DFT results

r²SCAN+rVV10 run on Pt2SbSr2 [C2/c, No. 15] finished: elastic stiffness constant C46 = 0.6 GPa
DFT (r2SCAN) run on Ag2Zn6Ga3 [P-1] finished: elastic stiffness constant C11 = 81.6 GPa, elastic stiffness constant C12 = 58.1 GPa, elastic stiffness constant C13 = 58.9 GPa, elastic stiffness constant C22 = 150 GPa, elastic stiffness constant C23 = 73.6 GPa, elastic stiffness constant C33 = 139 GPa
DFT (r2SCAN) run on monoclinic Cr3Se4 finished: elastic stiffness constant C44 = 41.6 GPa, elastic stiffness constant C55 = 41.8 GPa, elastic stiffness constant C66 = 26.5 GPa, elastic stiffness constant C15 = -6.6 GPa, elastic stiffness constant C25 = 4.0 GPa, elastic stiffness constant C35 = 3.7 GPa
DFT (r2SCAN) run on Ti3S [Cmcm] finished: elastic stiffness constant C11 = 257 GPa, elastic stiffness constant C12 = 69.9 GPa, elastic stiffness constant C13 = 119 GPa, elastic stiffness constant C22 = 258 GPa, elastic stiffness constant C23 = 102 GPa, elastic stiffness constant C33 = 242 GPa
DFT (r2SCAN) run on Co3Pd4 [C2/m] finished: elastic stiffness constant C44 = 93.2 GPa, elastic stiffness constant C55 = 58.7 GPa, elastic stiffness constant C66 = 94.9 GPa, elastic stiffness constant C15 = -17.4 GPa, elastic stiffness constant C25 = 0.5 GPa, elastic stiffness constant C35 = 31.3 GPa
DFT (r2SCAN) run on Sr2PtAu3 [Pmm2] finished: elastic stiffness constant C44 = 13.4 GPa, elastic stiffness constant C55 = 19.9 GPa, elastic stiffness constant C66 = 23.2 GPa
DFT (r2SCAN) run on Hf3Mn2Pd [P4/mmm, No. 123] finished: elastic stiffness constant C11 = 322 GPa, elastic stiffness constant C12 = 94.8 GPa, elastic stiffness constant C13 = 101 GPa, elastic stiffness constant C33 = 298 GPa, elastic stiffness constant C44 = 57.8 GPa, elastic stiffness constant C66 = 70.8 GPa
DFT (r2SCAN) run on LaMg3P3 [R-3, No. 148] finished: elastic stiffness constant C15 = -5.0 GPa
DFT (r2SCAN) run on Ga2Sc5Te [I4/mcm, No. 140] finished: elastic stiffness constant C11 = 139 GPa, elastic stiffness constant C12 = 37.4 GPa, elastic stiffness constant C13 = 58.3 GPa, elastic stiffness constant C33 = 97.0 GPa, elastic stiffness constant C44 = 52.5 GPa, elastic stiffness constant C66 = 46.2 GPa
DFT (r2SCAN) run on Ag2O4Te [Pbam, No. 55] finished: elastic stiffness constant C11 = 107 GPa, elastic stiffness constant C12 = 99.6 GPa, elastic stiffness constant C13 = 62.0 GPa, elastic stiffness constant C22 = 122 GPa, elastic stiffness constant C23 = 69.9 GPa, elastic stiffness constant C33 = 245 GPa
DFT (r2SCAN) run on Ba8IrPt2 [C2/m] finished: elastic stiffness constant C11 = 23.5 GPa, elastic stiffness constant C12 = 14.0 GPa, elastic stiffness constant C13 = 10.5 GPa, elastic stiffness constant C22 = 29.2 GPa, elastic stiffness constant C23 = 13.3 GPa, elastic stiffness constant C33 = 29.7 GPa
DFT (r2SCAN) run on Ag3AsCa2O6 [C2/m, No. 12] finished: elastic stiffness constant C44 = 9.5 GPa, elastic stiffness constant C55 = 14.1 GPa, elastic stiffness constant C66 = 41.2 GPa, elastic stiffness constant C15 = -1.1 GPa, elastic stiffness constant C25 = -0.9 GPa, elastic stiffness constant C35 = -9.5 GPa